LAK on r2SCAN geometries gives GaAs (F-43m) with Mg on 3.7% of the Ga sites (8.1×10²⁰ cm⁻³) (periodic array of neutral dopants, at the undoped r2SCAN lattice, no spin-orbit coupling) (remark: not checked against measurements) a doping-induced valence band edge shift (aligned at the host cores) of 0.072 eV, a spectral weight retained by the valence band edge of 96 %, an atom-projected weight of Mg at the valence band edge E$_V$ of 0.7 %, an E$_C$(doped) − E$_C$(undoped) with the host cores aligned of 0.060 eV, a spectral weight P$_{Km}$(k) of the conduction band edge state of 92 % and a fraction of the conduction band edge state on magnesium of 0.0 %.